First-principles data

| Compound | Symmetry | System | Theory | Remark | Result |
|---|---|---|---|---|---|
| uncovered (110) face of tantalum | - | N atom (bonded to 5 Ta of the surface) of reacted NO (split into N (on Ta) and O (on Ta)), coverage 0.81 × 10¹⁴ cm⁻² | r2SCAN on r2SCAN+rVV10 geometries | other products may be lower | ground-state partial charge on N from Bader analysis -1.69 e; N Bader charge (core-hole state, incl. hole charge) -1.40 e; change in adsorbate Bader electron population from the ground state to the core-hole state (overestimates electron transfer) 0.70 |
| WC | P-6m2 | Ga migration by the interstitial mechanism | RPBE on r2SCAN geometries | not checked against measurements | migration barrier within the (001) plane 1.91 eV; upper bound on the barrier to 3D long-range migration, Em 5.21 eV; solution energy at the highest saddle point, relative to bulk Ga 10.07 eV |
| monoclinic ZrO2 | - | pair made of Ge incorporated on the Zr sublattice and Nb incorporated on the Zr sublattice, most stable configuration of each charge state | HSE06 | not checked against measurements | relaxation volume for q = -1, EF at the VBM 3.9 Å3; relaxation volume in charge state -1 with the Fermi level at the conduction band minimum 4.4 Å3; linear strain dependence of the formation energy under in-plane biaxial tension on (001), defect charge -1, Fermi level pinned at the valence band edge -48 meV/%; linear coefficient of E_f(ε) for uniaxial stress in the [100] direction, ε > 0 in tension, charge state -1, εF at the VBM -51 meV/% |
| α-quartz SiO2(10-10) (7.6 vicinal silanols nm⁻²) | - | band of the O-H stretch of hydrogen-bonded OH bonded to Hf and Si (the lower in wavenumber of 2 such; one mode per cell) at the reacting site after the step O-H* + HfCl4 → O-HfCl3* + HCl, lateral cell size 1.3 nm² | rev-vdW-DF2 | not checked against measurements; the product may have lower forms | per-cell infrared absorption intensity for light polarized normal to the surface 4.4 km/mol |